Calculated properties

PBE0-D3(BJ)//ωB97X-D3(BJ) run on gaseous WCp(NO)⁺, doublet, cation of: (cyclopentadienyl)(nitrosyl)tungsten finished: electronic energy of the sextet relative to the doublet = 0.44 eV, electronic energy of the quartet relative to the doublet = 0.54 eV